Computed values

- Ba<sub>2</sub>TiSnO<sub>6</sub> in P4/mmm, #123, -2.25% biaxial strain in the (001) plane, other dimensions held: GGA-PBEsol (remark: doubtful) energy relative to the unstrained cell 19.02 meV/atom
- Fe3Co5 in Amm2, -2.4% biaxial strain in the (001) plane: SevenNet-l3i5 (machine-learned potential) energy relative to the unstrained cell 12.56 meV/atom, mean in-plane stress, positive in tension -7.724 GPa
- half-Heusler ZrCoBi, -0.75% uniaxial strain along [110]: DFT-LDA energy relative to the unstrained cell 0.599 meV/atom, uniaxial stress, positive in tension -1.353 GPa
- BaCu<sub>2</sub>S<sub>2</sub> in I4/mmm, #139, +2% uniaxial strain along [100]: r²SCAN energy relative to the unstrained cell 2.642 meV/atom, uniaxial stress, positive in tension 2.302 GPa